| Crystal | System | Theory | Remark | Arrhenius activation energy of the reaction from the adsorbed state at 250 °C [eV] | lg(A/s⁻¹) for the forward reaction of the adsorbed reactant, T = 250 °C | log10 of the rate constant from the adsorbed state in s⁻¹ at 250 °C |
|---|---|---|---|---|---|---|
| amorphous SiO2 with 4.1 OH per nm² | reaction O-H* + SiMe2Cl2 → O-SiMe2Cl* + HCl (SiMe2Cl2 = dichlorodimethylsilane), 1.45 nm² cell, gas at 10 Pa | transition-state theory on r2SCAN+rVV10 | this method missed its lab check on sticking probabilities; one patch of a glass that a learned potential made; the adsorbed and transition states count from slightly different forms of the surface; the reference surface relaxed to a lower form; the slab has a lower form | 0.98 | 11.2 | 1.8 |